Calculated properties

Ru2Si [P-62m] by PET-OMat-S (machine-learned potential) -> formation energy -0.29 eV per atom
LaLuFe2O6 [R32] by HSE06 (remark: doubtful: it includes the strain energy of another functional's geometry) -> formation energy -2.62 eV per atom
Ba2Cl5 (barium chloride) [#72] by SOGGA -> formation energy -2.18 eV per atom
ScInOSe2 [#129] by r2SCAN+D3(BJ)-ATM -> formation energy -1.87 eV per atom
PdCu4 intermetallic [#87] by PET-OMat-S (machine-learned potential) -> formation energy -0.08 eV per atom
CaNi3Zn2 intermetallic [#191] by r2SCAN -> formation energy -0.25 eV per atom
YRu2Ge2 (yttrium ruthenium germanide) [#139] by MACE-MPA-0 (machine-learned potential) -> formation energy -0.65 eV per atom
BaBe2PAs [I4mm] by TM -> formation energy -0.70 eV per atom